DFT (r2SCAN) run on ordered W0.5Mo0.5S2, 2D sheet finished: CBM depth below vacuum = 4.2 eV
LAK run on PbPS3, sheet finished: CBM depth below vacuum = 3.9 eV
DFT (r2SCAN) run on ZrBr2, sheet finished: CBM depth below vacuum = 3.8 eV
DFT-PBE run on BSb, 2D sheet finished: CBM depth below vacuum = 4.3 eV
PBE0@PBE run on SnPtSe4, 2D sheet, +2.4% uniaxial strain in its plane, at right angles to a shortest lattice vector, other dimensions held finished: CBM depth below vacuum = 4.3 eV
DFT (r2SCAN) run on Cd3Pb2SiCl18, sheet finished: CBM depth below vacuum = 6.2 eV
DFT-PBEsol run on WMo3O12, sheet, +0.5% uniaxial strain in its plane, at right angles to a shortest lattice vector (remark: doubtful) finished: CBM depth below vacuum = 8.0 eV
optB86b-vdW run on In3Se2S, 2D sheet (remark: doubtful) finished: CBM depth below vacuum = 4.7 eV
DFT-PBE run on GeBi2Se2Te2, 2D sheet (remark: doubtful) finished: CBM depth below vacuum = 5.3 eV
rSCAN run on YCl3, 2D sheet, on the lattice of InCl3 finished: CBM depth below vacuum = 3.6 eV
DFT-PBEsol run on WMoS3Se, sheet (remark: doubtful) finished: CBM depth below vacuum = 4.1 eV
DFT-PBE run on InS, 2D sheet, +1.6% uniaxial strain in its plane, at right angles to a shortest lattice vector finished: CBM depth below vacuum = 4.7 eV
DFT (LDA) run on GaTe, 2D sheet, -1% biaxial strain in its plane finished: CBM depth below vacuum = 4.0 eV
PW91 run on W2SSe3, sheet (remark: doubtful) finished: CBM depth below vacuum = 3.4 eV
hybrid DFT (HSE06) run on ordered Sn0.5Ge0.5O2, 2D sheet, -1.6% uniaxial strain along a shortest lattice vector finished: CBM depth below vacuum = 5.0 eV
DFT-PBEsol run on GaS, 2D sheet, on the lattice of GaSe finished: CBM depth below vacuum = 4.5 eV
HSEsol run on BiSbS3, 2D sheet finished: CBM depth below vacuum = 5.2 eV
HSE06@PBE run on WSSe, 2D sheet, +1% biaxial strain in its plane finished: CBM depth below vacuum = 3.4 eV
revPBE+D3 run on GaN, 2D sheet finished: CBM depth below vacuum = 2.7 eV
DFT (LDA) run on Zr2Se3S, sheet, -1.5% biaxial strain in its plane finished: CBM depth below vacuum = 5.5 eV
DFT-PBE run on GeSe, 2D sheet, +2% biaxial strain in its plane finished: CBM depth below vacuum = 3.5 eV
HSEsol run on ordered Sn0.5Ge0.5S0.5Se0.5, 2D sheet (remark: doubtful) finished: CBM depth below vacuum = 3.6 eV
HSE06@PBE run on HfSSe, 2D sheet, +0.5% biaxial strain in its plane finished: CBM depth below vacuum = 4.6 eV
DFT-PBE run on Bi2S3, sheet, +6% uniaxial strain along a shortest lattice vector, other dimensions held finished: CBM depth below vacuum = 5.7 eV